Simulation summary

crystal; space group; method; remark; net moment [μB/atom]
VB; Fm-3m; r²SCAN; -; 0.00
CuBiOTe; P4/nmm; r²SCAN; -; 0.00
NiMn5; Amm2; r²SCAN; -; 0.00
BaNb2O6; Pmma; r²SCAN; -; 0.00
Hf2Sc3N4; C2/m; r²SCAN; -; 0.00
BiY3O6; R-3; r²SCAN; -; 0.00
CuPdSr; Imma; r²SCAN; -; 0.00
Fe10OF19; Amm2; r2SCAN+U; -; 0.03
SrZnO2; P3121; HSE06; -; 0.00
ZnMoN2; P63mc; r2SCAN+rVV10; -; 0.00
GaCoMn; P3m1; r²SCAN; the magnetic order is undecided; 0.35
MnScGe2; Pbam; r²SCAN; -; 0.00